First-principles data

DFT-PBEsol run on CuAu-type MgIn, (110)-oriented surface, film thickness 4.6 Å finished: mean nearest-neighbour (NN) spacing = 3.139 Å, extent of the slab's atomic coordinates along the surface normal = 2.262 Å, shortest nearest-neighbor distance = 3.139 Å
DFT-PBEsol run on MgSiN2, (110) film, about 10 Å thick, orientation given in the ordered crystal's axes, with germanium in place of the outermost magnesium finished: mean nearest-neighbour (NN) spacing = 1.792 Å, thickness between the outermost atoms = 8.760 Å, substituent–host nearest-neighbor distance in the film = 1.933 Å